Computed values

PbGd4Se3 (I4/mmm) by r2SCAN => net moment 0.0 μB per atom
Lu2HgTe4 (Fd-3m) by r2SCAN+rVV10 => net moment 0.0 μB per atom